Relaxed structures from a DFT study of an O vacancy near the interface of orthorhombic HfO2(100) on amorphous Al2O3

They can include metastable forms and reference structures, such as a clean host or a free molecule. Learned potentials proposed many of the starting structures, and made any amorphous part.

A periodic cell (Al108Hf100O361), relaxed in HSE06:
569
Lattice="11.312 11.2991 0 -11.2096 11.2991 0 0 0 24.4026" pbc="T T T"
O -4.12 15.251 0.037
O 7.143 15.25 0.035
O -7.653 8.151 0.111
O 3.61 8.152 0.112
O -3.777 8.675 0.115
O 7.482 8.677 0.115
O -6.771 10.738 0.091
O 4.489 10.739 0.089
O -5.028 12.892 0.091
O 6.233 12.89 0.089
O 1.384 3.4 0.163
O -2.67 6.098 0.163
O 1.43 14.699 0.156
O -6.53 15.776 0.237
O 4.731 15.775 0.233
O -2.62 17.398 0.162
O -1.214 10.05 0.373
O 10.046 10.048 0.37
O -0.17 6.462 0.528
O -9.445 10.958 0.525
O 1.815 10.959 0.527
O -2.25 13.485 0.5
O 9.01 13.485 0.497
O -0.119 17.762 0.525
Hf -4.861 11.065 0.936
Hf 6.4 11.063 0.934
Hf -2.431 4.24 1.135
Hf 4.134 6.37 1.054
Hf -9.306 12.957 1.119
Hf 1.952 12.959 1.118
Hf -2.38 15.54 1.135
Hf 4.185 17.668 1.051
Hf -0.2 8.33 1.213
Hf -0.15 19.628 1.213
Hf 1.069 5.067 1.414
Hf 1.119 16.366 1.411
Hf -3.734 7.197 1.499
Hf -8.015 9.698 1.458
Hf 3.245 9.699 1.458
Hf -1.367 11.923 1.547
Hf 9.894 11.923 1.545
Hf -5.688 14.33 1.461
Hf 5.572 14.329 1.457
Hf -3.684 18.497 1.5
O -7.444 13.107 1.82
O 3.815 13.106 1.815
O -3.115 10.907 1.967
O 8.146 10.908 1.964
O -0.66 4.037 2.077
O 1.54 8.56 2.071
O -0.61 15.338 2.077
O 1.592 19.861 2.069
O -5.355 6.163 2.226
O 5.904 6.168 2.231
O -1.831 7.908 2.408
O -1.782 19.207 2.405
O 0.434 1.153 2.482
O 2.803 5.633 2.517
O -6.171 10.183 2.455
O 5.089 10.182 2.453
O 0.485 12.451 2.483
O -3.914 14.709 2.549
O 7.347 14.708 2.547
O 2.853 16.932 2.514
O -7.402 7.971 2.718
O 3.857 7.971 2.722
O -5.161 12.51 2.685
O 6.099 12.509 2.681
O 1.632 3.392 2.769
O -2.92 5.651 2.779
O -0.71 10.237 2.84
O 1.682 14.69 2.763
O -2.87 16.951 2.781
O -0.658 21.537 2.837
O 0.403 6.363 3.122
O -4.166 8.514 3.113
O 7.094 8.516 3.114
O -8.599 10.888 3.132
O 2.661 10.886 3.132
O 0.452 17.665 3.119
O -1.832 13.06 3.22
O 9.43 13.06 3.218
O -6.327 15.232 3.226
O 4.933 15.23 3.223
Hf -2.477 9.624 3.686
Hf 8.784 9.626 3.685
Hf -6.87 11.935 3.707
Hf 4.391 11.934 3.705
Hf -0.147 2.886 3.762
Hf -4.682 5.111 3.844
Hf 2.119 7.4 3.773
Hf -0.096 14.186 3.761
Hf -4.63 16.41 3.846
Hf 2.17 18.7 3.77
Hf 3.068 4.072 4.107
Hf -1.407 6.341 4.068
Hf -5.942 8.617 4.081
Hf 5.32 8.616 4.083
Hf -10.445 10.855 4.094
Hf 0.816 10.854 4.095
Hf -3.673 13.133 4.07
Hf 7.587 13.132 4.066
Hf 3.118 15.37 4.104
Hf -1.356 17.641 4.068
O -3.557 11.066 4.629
O 7.702 11.066 4.624
O -8.031 13.311 4.629
O 3.224 13.309 4.623
O 1.008 20.119 4.649
O -1.288 4.314 4.666
O -5.823 6.58 4.699
O 5.445 6.58 4.711
O 0.958 8.818 4.653
O -1.24 15.613 4.665
O 0.161 1.293 5.114
O 2.416 5.817 5.119
O -2.07 8.084 5.074
O -6.576 10.364 5.104
O 4.684 10.362 5.1
O 0.212 12.591 5.113
O 2.466 17.117 5.116
O -2.02 19.384 5.07
O -4.293 14.833 5.173
O 6.968 14.833 5.172
O 5.835 12.597 5.343
O 1.312 3.541 5.387
O -3.194 5.812 5.358
O -7.71 8.095 5.358
O 3.553 8.091 5.366
O -0.922 10.335 5.409
O 10.337 10.338 5.404
O -5.424 12.598 5.351
O 1.36 14.841 5.382
O -3.146 17.112 5.365
O -0.185 6.552 5.817
O -4.669 8.828 5.808
O 6.593 8.829 5.81
O -9.176 11.055 5.836
O 2.084 11.052 5.836
O -2.409 13.326 5.827
O 8.852 13.327 5.824
O -6.885 15.587 5.848
O 4.371 15.585 5.842
O -0.134 17.853 5.814
Hf -2.549 4.072 6.392
Hf 4.212 6.341 6.394
Hf -0.293 8.6 6.38
Hf -4.774 10.861 6.37
Hf 6.486 10.863 6.367
Hf -9.262 13.086 6.386
Hf 1.996 13.086 6.382
Hf -2.498 15.371 6.393
Hf 4.263 17.641 6.387
Hf -0.244 19.901 6.375
Hf 0.963 5.125 6.717
Hf -3.526 7.392 6.703
Hf -8.009 9.659 6.73
Hf 3.248 9.656 6.732
Hf -1.268 11.912 6.71
Hf 9.994 11.916 6.707
Hf -5.736 14.163 6.738
Hf 5.526 14.162 6.73
Hf 1.011 16.425 6.715
Hf -3.478 18.694 6.708
O -0.725 3.964 7.295
O -5.208 6.233 7.251
O 6.044 6.251 7.285
O 1.532 8.543 7.293
O -2.976 10.776 7.304
O 8.287 10.778 7.295
O -7.442 13.008 7.301
O 3.818 13.003 7.289
O -0.676 15.266 7.297
O 1.58 19.849 7.29
O 0.467 1.121 7.716
O 2.733 5.649 7.7
O -1.759 7.926 7.745
O 0.518 12.415 7.716
O -3.967 14.707 7.749
O 7.297 14.703 7.75
O 2.784 16.948 7.696
O -1.71 19.229 7.738
O -6.215 10.171 7.779
O 5.043 10.171 7.773
O 1.616 3.379 8.033
O -2.84 5.647 7.963
O -7.369 7.92 7.973
O 3.898 7.911 7.993
O -0.642 10.158 8
O -5.083 12.444 8.011
O 6.179 12.442 8.004
O 1.662 14.675 8.025
O -2.789 16.947 7.967
O -0.586 21.461 7.994
O 0.442 17.563 8.446
O 0.394 6.259 8.452
O -4.099 8.476 8.452
O 7.163 8.488 8.459
O -8.562 10.761 8.496
O 2.697 10.758 8.493
O 9.43 13.048 8.477
O -1.83 13.051 8.476
O -6.312 15.279 8.491
O 4.949 15.26 8.48
Hf -0.189 2.848 9.019
Hf -4.655 5.131 8.99
Hf 2.124 7.349 8.992
Hf -2.431 9.67 9.049
Hf 8.837 9.678 9.042
Hf -6.83 11.873 9.028
Hf 4.428 11.876 9.016
Hf -0.138 14.148 9.021
Hf -4.593 16.429 9
Hf 2.17 18.656 8.982
Hf -1.412 6.357 9.336
Hf -10.428 10.765 9.286
Hf 0.832 10.768 9.283
Hf 3.145 15.296 9.346
Hf -1.362 17.666 9.341
Hf 3.095 3.999 9.36
Hf -5.888 8.538 9.386
Hf 5.377 8.549 9.393
Hf -3.629 13.127 9.406
Hf 7.628 13.132 9.404
O -5.909 6.499 9.816
O 5.422 6.521 9.92
O 0.946 8.763 9.912
O -8.01 13.26 9.932
O 3.238 13.255 9.914
O 0.987 20.061 9.91
O -1.237 4.332 9.978
O -3.569 11.106 9.961
O 7.686 11.104 9.956
O -1.172 15.636 9.989
O 2.452 5.722 10.229
O 2.49 17.021 10.22
O 0.197 1.196 10.277
O 0.25 12.494 10.278
O -4.215 14.867 10.33
O 7.03 14.872 10.34
O -1.995 8.087 10.394
O -1.957 19.395 10.38
O -3.231 5.854 10.518
O -6.534 10.302 10.486
O 4.724 10.308 10.475
O -3.174 17.147 10.52
O -7.749 8.034 10.631
O 3.527 8.027 10.642
O -0.985 10.384 10.597
O 10.274 10.389 10.595
O 1.307 3.468 10.696
O -5.488 12.631 10.688
O 5.766 12.633 10.679
O 1.356 14.767 10.693
O 6.699 8.848 11.029
O -4.528 8.85 11.002
O -0.188 6.583 11.173
O -9.166 10.885 11.175
O 2.098 10.889 11.173
O -2.356 13.314 11.151
O 8.892 13.315 11.153
O 4.384 15.53 11.206
O -6.848 15.553 11.238
O -0.143 17.888 11.168
Hf -9.343 12.859 11.492
Hf 1.924 12.865 11.49
Hf -2.664 4.14 11.627
Hf 4.134 6.289 11.637
Hf -0.245 8.707 11.622
Hf -2.62 15.432 11.624
Hf 4.131 17.561 11.6
Hf -0.215 20.004 11.622
Hf -4.772 10.812 11.679
Hf 6.487 10.824 11.679
Hf 0.812 5.034 11.884
Hf -3.421 7.382 11.94
Hf 0.839 16.33 11.878
Hf -3.426 18.667 11.941
Hf -7.889 9.509 12.09
Hf 3.38 9.524 12.078
Hf -1.236 11.904 12.146
Hf 10.017 11.905 12.146
Hf -5.898 14.028 12.199
Hf 5.377 14.039 12.18
O -5.381 6.784 12.33
O -0.852 4.089 12.63
O -0.816 15.398 12.648
O 2.381 5.892 12.709
O -2.866 10.632 12.673
O 8.389 10.627 12.664
O -7.817 13.252 12.73
O 3.458 13.261 12.72
O 2.404 17.195 12.706
O 1.494 8.492 12.76
O 1.534 19.799 12.76
O 0.396 1.62 12.903
O 0.451 12.927 12.897
O -4.118 14.655 12.937
O 7.14 14.696 12.943
O -2.952 5.684 13.074
O -1.619 8.056 13.095
O -0.197 10.302 13.079
O -2.96 16.972 13.055
O -1.58 19.341 13.095
O -0.165 21.599 13.086
O -6.074 9.77 13.158
O 5.183 9.824 13.156
O -5.123 12.211 13.181
O 6.17 12.244 13.173
O -7.463 7.682 13.392
O 3.819 7.674 13.36
Al 5.615 7.731 13.813
O -3.9 8.215 13.812
O 7.361 8.197 13.817
O -1.869 1.941 13.886
Al -0.334 2.953 13.92
O 1.364 3.854 13.873
Al -5.657 7.759 13.868
O -8.414 10.402 13.874
O 2.852 10.394 13.87
O -1.808 13.231 13.894
Al -0.281 14.252 13.924
O 1.416 15.151 13.877
Al 2.098 7.128 14.01
Al -2.618 9.471 14.048
Al 8.65 9.464 14.036
Al 2.149 18.432 14.014
O -6.807 15.039 14.126
O 4.458 15.072 14.104
Al 1.186 9.87 14.164
Al -8.338 14.161 14.161
Al 2.937 14.176 14.15
Al 1.229 21.173 14.165
Al -3.313 13.999 14.336
Al 7.94 14.009 14.333
O 0.315 6.334 14.42
O 0.366 17.635 14.426
Al -3.598 5.71 14.715
O 5.893 6.03 14.724
Al -1.119 7.323 14.7
Al -3.561 17.01 14.709
Al -1.069 18.621 14.7
O -5.348 6.052 14.78
Al -4.842 11.625 14.806
Al 6.427 11.63 14.794
Al -7.072 9.913 14.979
Al 4.207 9.912 14.962
Al 4.45 5.124 15.17
O -3.509 10.511 15.235
O 7.754 10.508 15.22
Al 4.513 16.438 15.175
O 2.748 5.788 15.325
O 1.579 8.383 15.258
O 2.801 17.088 15.329
O 1.625 19.688 15.262
O -3.19 4.115 15.399
Al 0.969 4.934 15.374
O 5.24 8.47 15.425
O -1.26 9.017 15.367
O -3.146 15.415 15.387
Al 1.022 16.236 15.373
O -1.21 20.309 15.367
O -6.024 8.487 15.463
O -4.247 13.102 15.472
O 7.015 13.106 15.472
O -8.906 13.402 15.537
O 2.391 13.393 15.523
O -0.49 3.838 15.564
O -10.501 10.937 15.606
O 0.769 10.937 15.603
O -0.439 15.142 15.563
O -2.366 6.573 15.706
O -2.316 17.858 15.698
O -6.221 11.283 15.777
O 5.051 11.281 15.769
O -8.046 9.911 16.5
O 3.225 9.91 16.484
Al -9.576 12.194 16.495
Al 1.71 12.191 16.48
Al -1.916 3.957 16.642
Al -0.29 9.925 16.557
Al -1.872 15.273 16.628
Al -0.244 21.22 16.558
O 4.424 4.86 16.924
Al 6.085 8.107 16.938
Al 2.207 8.61 16.913
Al -3.086 10.264 16.929
Al 8.17 10.258 16.916
O 4.477 16.159 16.928
Al 2.25 19.907 16.919
Al -5.172 8.11 16.967
O 1.156 5.218 17.194
Al -3.915 13.281 17.163
Al 7.346 13.28 17.163
O 1.208 16.514 17.195
O -2.22 2.306 17.276
O -3.437 8.592 17.294
O 7.819 8.585 17.278
O -2.167 13.617 17.252
Al 2.91 5.644 17.45
O -4.637 6.43 17.407
O 9.765 10.844 17.417
O -1.486 10.857 17.421
Al 2.96 16.94 17.449
O -4.59 17.724 17.377
Al -6.938 10.965 17.464
Al 4.332 10.959 17.452
Al -2.733 6.854 17.631
Al -2.688 18.152 17.626
O 0.449 1.367 17.743
O 3.09 7.362 17.738
O -3.943 11.593 17.734
O 7.306 11.586 17.72
O 0.523 12.681 17.721
O 3.134 18.658 17.744
O 0.722 9.145 17.781
O 2.841 11.944 17.83
O -8.43 11.951 17.834
O 0.766 20.44 17.786
O -5.937 9.385 17.893
O 5.327 9.379 17.876
O -4.795 14.501 17.896
O 6.466 14.499 17.901
Al -5.298 16.138 17.886
Al 5.963 16.137 17.892
O -2.292 5.06 17.966
O -2.256 16.359 17.963
O -0.976 7.145 18.228
Al -1.138 12.495 18.179
Al 10.1 12.467 18.226
O -0.928 18.435 18.229
Al 0.208 5.844 18.564
Al 0.259 17.136 18.567
O -6.18 11.576 18.994
O 5.082 11.558 18.997
Al 1.689 12.39 19.142
Al -9.577 12.396 19.15
O 3.096 5.339 19.272
Al 0.044 8.323 19.278
O 3.141 16.632 19.272
Al 0.088 19.615 19.278
Al -4.344 11.403 19.447
Al 6.924 11.405 19.436
O 1.211 6.988 19.457
O 1.255 18.281 19.465
Al -6.287 9.21 19.581
Al 4.983 9.219 19.568
O -5.384 16.237 19.649
O 1.662 2.851 19.719
O -3.313 6.788 19.707
Al 3.048 7.234 19.727
O -1.07 13.399 19.746
O 1.709 14.142 19.717
O 5.87 16.233 19.655
O -3.267 18.088 19.701
Al 3.094 18.526 19.73
O -1.111 2.126 19.764
O -0.453 4.743 19.766
O -6.296 7.47 19.845
O 4.969 7.478 19.84
O -8.062 9.182 19.813
O 3.206 9.187 19.807
O -0.41 16.025 19.756
Al -2.26 5.136 19.941
O 0.524 11.149 19.946
Al -2.215 16.43 19.935
O -10.735 11.153 19.957
O -2.491 11.468 20.02
O 8.806 11.49 19.961
O -1.472 8.876 20.123
O -1.428 20.176 20.118
Al 3.036 3.883 20.219
Al 3.084 15.174 20.218
O -3.185 3.701 20.3
Al -4.987 6.449 20.325
Al 6.272 6.453 20.325
O -4.867 9.975 20.34
O 6.413 9.976 20.333
O -4.449 12.924 20.349
O 6.826 12.92 20.345
O -6.786 14.131 20.3
O 4.475 14.123 20.295
O -3.131 14.991 20.298
Al 0.08 3.209 20.397
Al -6.784 12.381 20.426
Al 4.473 12.373 20.422
Al 0.12 14.49 20.386
Al -4.972 14.675 20.441
Al 6.289 14.671 20.44
O -8.468 11.863 20.497
O 2.791 11.86 20.494
Al -1.053 10.561 20.644
Al 10.214 10.556 20.642
Al -2.659 13.266 20.62
Al 8.611 13.283 20.618
Al -9.216 10.217 20.727
Al 2.047 10.215 20.724
O 0.82 8.918 20.955
O 0.862 20.22 20.955
Al -2.395 7.678 21.128
Al -2.346 18.975 21.124
O -1.983 5.981 21.559
O -1.934 17.278 21.551
O 3.023 7.16 21.785
O 3.07 18.457 21.786
O 2.507 4.29 21.916
O -6.228 11.608 21.95
O 5.033 11.604 21.944
O 2.555 15.583 21.913
O -3.549 8.696 22.03
O 7.711 8.693 22.029
O 0.212 2.762 22.104
O -4.876 6.246 22.061
Al -4.959 10.265 22.089
Al 6.303 10.263 22.084
O 0.254 14.052 22.096
O -4.826 17.546 22.062
O -5.029 14.819 22.259
O 6.232 14.814 22.258
O 0.465 6.337 22.434
Al 0.274 8.093 22.392
O -8.497 10.075 22.403
O 2.765 10.076 22.402
O -0.999 10.546 22.394
O 10.25 10.548 22.392
O -2.519 13.363 22.391
O 8.746 13.363 22.388
O 0.515 17.631 22.432
Al 0.325 19.386 22.391
O -5.99 8.871 22.539
O 5.272 8.872 22.536
Al 2.125 5.892 22.631
Al 2.175 17.185 22.63
Al -7.688 8.53 22.788
Al 3.574 8.531 22.788
Al 1.784 2.983 22.898
O -1.434 7.973 22.889
Al 1.826 14.276 22.892
O -1.383 19.269 22.884
Al -4.701 7.763 23.099
Al 6.559 7.763 23.099
Al -7.578 11.448 23.096
Al 3.683 11.448 23.094
Al -1.242 5.995 23.284
Al -1.194 17.292 23.28
Al -1.118 2.474 23.405
Al -2.449 9.561 23.388
Al 8.811 9.56 23.386
O -3.862 10.845 23.381
O 7.399 10.845 23.376
O -8.485 12.908 23.395
O 2.772 12.906 23.39
Al -3.977 13.792 23.353
Al -1.071 13.771 23.405
Al 7.289 13.79 23.354
Al -5.187 16.273 23.388
Al 6.074 16.271 23.385
O -1.259 4.223 23.771
O 0.818 8.912 23.818
Al 0.262 10.654 23.792
O -1.21 15.521 23.769
O 0.866 20.211 23.815
Al 0.311 21.952 23.791
O -0.147 1.107 24.212
O -0.096 12.408 24.213
O -5.368 6.667 24.316
O 5.893 6.667 24.318
O 2.425 5.822 24.356
O 2.476 17.119 24.354
